DFT results

1. single Zn adatom at an A step (with a square microfacet) of Rh(111): RPBE (remark: the same calculation in r2SCAN+rVV10 missed its lab check on barriers) hop barrier on the terrace at the top of the step 0.089 eV, E_d for hopping along the lower side of the step edge 0.398 eV, E_a for step descent by hopping (initial state at the upper step edge) 0.184 eV, Schwoebel barrier for hopping over the step edge (descent saddle less terrace saddle) 0.119 eV, interlayer diffusion barrier by the exchange (push-out) mechanism, from the upper step edge 0.717 eV, Ehrlich–Schwöbel barrier via atomic exchange (saddle-point energy at the step minus that on the terrace) 0.652 eV
2. single Cu adatom at an A step (with a square microfacet) of Mg(0001): RPBE (remark: the same calculation in r2SCAN+rVV10 missed its lab check on barriers; the adatom is metastable, as it's lower once it enters or rearranges the surface) hop barrier on the terrace at the top of the step 0.022 eV, E_d for hopping along the lower side of the step edge 0.451 eV, E_a for step descent by hopping (initial state at the upper step edge) 0.209 eV, Schwoebel barrier for hopping over the step edge (descent saddle less terrace saddle) 0.098 eV, interlayer diffusion barrier by the exchange (push-out) mechanism, from the upper step edge 0.014 eV, Ehrlich–Schwöbel barrier via atomic exchange (saddle-point energy at the step minus that on the terrace) -0.097 eV
3. single Bi adatom at a close-packed step of fcc Co(100): RPBE (remark: the same calculation in r2SCAN+rVV10 missed its lab check on barriers) hop barrier on the terrace at the top of the step 0.459 eV, E_a for step descent by hopping (initial state at the upper step edge) 0.786 eV, Schwoebel barrier for hopping over the step edge (descent saddle less terrace saddle) 0.330 eV, interlayer diffusion barrier by the exchange (push-out) mechanism, from the upper step edge 0.919 eV, Ehrlich–Schwöbel barrier via atomic exchange (saddle-point energy at the step minus that on the terrace) 0.463 eV
4. adsorbed Sb monomer at a type-B step (triangular microfacet) on Al(111): PBEsol (remark: the same calculation in r2SCAN+rVV10 missed its lab check on barriers) hop barrier on the terrace at the top of the step 0.185 eV, E_d for hopping along the lower side of the step edge 0.563 eV, E_a for step descent by hopping (initial state at the upper step edge) 0.437 eV, Schwoebel barrier for hopping over the step edge (descent saddle less terrace saddle) 0.105 eV
5. Zn monomer at a close-packed step on Ta(110): r2SCAN+rVV10 (remark: this method missed its lab check on barriers; the program warned about an electronic state; the slab's magnetism may be an artefact) hop barrier on the terrace at the top of the step 0.199 eV, E_a for step descent by hopping (initial state at the upper step edge) 0.477 eV, Schwoebel barrier for hopping over the step edge (descent saddle less terrace saddle) 0.351 eV, interlayer diffusion barrier by the exchange (push-out) mechanism, from the upper step edge 0.844 eV, Ehrlich–Schwöbel barrier via atomic exchange (saddle-point energy at the step minus that on the terrace) 0.718 eV
6. Zr monomer at a close-packed step on Pt(100): RPBE (remark: the same calculation in r2SCAN+rVV10 missed its lab check on barriers; the adatom is metastable, as it's lower once it enters or rearranges the surface) hop barrier on the terrace at the top of the step 1.331 eV, E_d for hopping along the lower side of the step edge 0.777 eV, E_a for step descent by hopping (initial state at the upper step edge) 1.610 eV, Schwoebel barrier for hopping over the step edge (descent saddle less terrace saddle) 0.588 eV, interlayer diffusion barrier by the exchange (push-out) mechanism, from the upper step edge 0.363 eV, Ehrlich–Schwöbel barrier via atomic exchange (saddle-point energy at the step minus that on the terrace) -0.659 eV